Simulation summary

According to DFT (PBEsol), tetragonal Na2AlGaSe4 in I-42m has a volume of 22.4 A^3/atom. At the DFT (PBEsol) level, monoclinic WNb2C3 in Cm shows a B0 of 321 GPa.